{"formula": "regular Si-Si bond with added OH near the interface of SiO2 on Si(001) (model 2)", "case": "located in Si, interface 1 at a distance of 1.9 Å", "xc": "DFT (r2SCAN)", "remark": "one site in one model; this method missed its lab check", "d(O-H), q = +1 [angstrom]": 1.028, "harmonic O-H bond-stretching frequency, q = +1 [cm⁻¹]": 2544, "harmonic ν(O-D) at q = +1 [cm⁻¹]": 1852}
{"formula": "complex of one oxygen vacancy and 2 hydrogen atoms near the interface of HfO2 on Ge(001)", "case": "a-HfO2, 0.4 Å from interface 1 = upper Ge(001) surface in contact with HfO2", "xc": "DFT (r2SCAN)", "remark": "one site in one model; the passivant doesn't stay bonded at the defect; this method missed its lab check", "d(O-H), q = +2 [angstrom]": 1.009, "harmonic O-H bond-stretching frequency, q = +2 [cm⁻¹]": 2822, "O-H stretch wavenumber with anharmonic correction, charge +2 [cm⁻¹]": 2271, "harmonic ν(O-D) at q = +2 [cm⁻¹]": 2054, "O-D local vibrational mode (LVM) frequency with anharmonic correction, charge state +2 [cm⁻¹]": 1779}